First-principles data

## HfTiS3Se (P3m1), neutral Se vacancy, 24-atom cell
optB86b-vdW results
remark: doubtful: the moment doesn't fit the electron count, so bands are partly filled on this k-mesh
total magnetization of the cell: 1.127 μB
maximum site-projected spin moment: 0.182 μB